First-principles data

PBEsol run on polar orthorhombic (Pca21) ZrO2 with In on 12.5% of the cation sites and Ta on 12.5% of the cation sites, stress-free, one quasi-random Zr24In4Ta4O64 cell, uniform polarization reversal with oxygen crossing the cation planes, through Pbcm (remark: not checked against measurements) finished: energy barrier for polarization reversal = 129.3 meV per formula unit, energy of the polarization-reversed state with respect to the starting state, for a fixed dopant arrangement = 1.7 meV per formula unit, spontaneous polarization Ps (half the switched charge along c) = 67.6 μC/cm²
LDA run on polar orthorhombic (Pca21) HfO2 with Ca on 3.12% of the cation sites and compensating vacancies on 1.56% of the O sites, (111) film at -1% biaxial strain, one quasi-random Hf31CaO63 cell, lowest unconstrained path found for polarization reversal in 32 formula units (remark: not checked against measurements) finished: energy barrier for polarization reversal = 40.2 meV per formula unit
r2SCAN+rVV10 run on Hf0.5Zr0.5O2 in the polar orthorhombic Pca2_1 structure with La replacing 3.12% and Sc replacing 3.12% of the cations, charge-balanced by vacancies on 1.56% of the O sites, stress-free, one quasi-random Hf15Zr15LaScO63 cell, lowest unconstrained path found for polarization reversal in 32 formula units (remark: not checked against measurements) finished: energy barrier for polarization reversal = 39.6 meV per formula unit
PBEsol run on zinc- and hafnium-codoped wurtzite GaN, with 8.33% and 8.33% of cation sites occupied, respectively, stress-free, one quasi-random Ga40Zn4Hf4N48 cell, uniform polarization reversal through the layered hexagonal structure (remark: not checked against measurements) finished: energy barrier for polarization reversal = 344.7 meV per formula unit, energy of the polarization-reversed state with respect to the starting state, for a fixed dopant arrangement = 0.7 meV per formula unit, spontaneous polarization Ps (half the switched charge along c) = 127.3 μC/cm²
r2SCAN+rVV10 run on polar orthorhombic (Pca21) HfO2 with Fe on 12.5% of the cation sites and compensating vacancies on 3.12% of the O sites, stress-free, one quasi-random Hf28Fe4O62 cell, uniform polarization reversal with the polar and spacer layers swapping roles (remark: not checked against measurements; the band's highest image may be no saddle; an electronic state is unsure; another path to the same state is lower) finished: energy barrier for polarization reversal = 118.0 meV per formula unit
PBEsol run on wurtzite ZnO:Mg with 50% cation substitution and Mg columns running along the c axis, stress-free, Zn24Mg24O48 cell, lowest unconstrained path found for polarization reversal in 48 formula units (remark: not checked against measurements; its saddle is one of uniform reversal) finished: energy barrier for polarization reversal = 41.8 meV per formula unit
LDA run on zinc- and silicon-codoped wurtzite GaN, with 16.7% and 16.7% of cation sites occupied, respectively, stress-free, one quasi-random Ga32Zn8Si8N48 cell, uniform polarization reversal through the layered hexagonal structure (remark: not checked against measurements) finished: energy barrier for polarization reversal = 466.2 meV per formula unit, energy of the polarization-reversed state with respect to the starting state, for a fixed dopant arrangement = 1.8 meV per formula unit, spontaneous polarization Ps (half the switched charge along c) = 139.7 μC/cm²
PBEsol run on polar orthorhombic (Pca21) ZrO2 with Ba on 3.12% of the cation sites and compensating vacancies on 1.56% of the O sites, (111) film at +1% biaxial strain, one quasi-random Zr31BaO63 cell, uniform polarization reversal with oxygen crossing the cation planes, through Pbcm (remark: not checked against measurements) finished: energy barrier for polarization reversal = 135.0 meV per formula unit, energy of the polarization-reversed state with respect to the starting state, for a fixed dopant arrangement = 1.3 meV per formula unit, spontaneous polarization Ps (half the switched charge along c) = 65.2 μC/cm²
LDA run on w-AlN:Yb with Yb at 25% of cation sites, stress-free, one quasi-random Al36Yb12N48 cell, lowest unconstrained path found for polarization reversal in 48 formula units (remark: not checked against measurements) finished: energy barrier for polarization reversal = 71.3 meV per formula unit
r2SCAN+rVV10 run on Hf0.5Zr0.5O2 in the polar orthorhombic Pca2_1 structure with Al replacing 6.25% and Ga replacing 6.25% of the cations, charge-balanced by vacancies on 3.12% of the O sites, stress-free, one quasi-random Hf14Zr14Al2Ga2O62 cell, uniform polarization reversal with oxygen crossing the cation planes, through Pbcm (remark: not checked against measurements; the polar phase is strongly distorted; includes an atom's hop to another site) finished: energy barrier for polarization reversal = 140.2 meV per formula unit, energy of the polarization-reversed state with respect to the starting state, for a fixed dopant arrangement = 18.9 meV per formula unit, spontaneous polarization Ps (half the switched charge along c) = 77.5 μC/cm²
r2SCAN+rVV10 run on polar orthorhombic (Pca21) ZrO2 with La on 3.12% of the cation sites, Ga on 3.12% of the cation sites and compensating vacancies on 1.56% of the O sites, stress-free, one quasi-random Zr30LaGaO63 cell, lowest unconstrained path found for polarization reversal in 32 formula units (remark: not checked against measurements) finished: energy barrier for polarization reversal = 22.3 meV per formula unit
r2SCAN run on ZrO2 in the polar orthorhombic Pca2_1 structure with La replacing 12.5% and Ge replacing 6.25% of the cations, charge-balanced by vacancies on 3.12% of the O sites, stress-free, one quasi-random Zr26La4Ge2O62 cell, lowest unconstrained path found for polarization reversal in 32 formula units (remark: not checked against measurements; the polar phase is strongly distorted; a more distorted form of the stress-free polar phase is lower) finished: energy barrier for polarization reversal = 87.0 meV per formula unit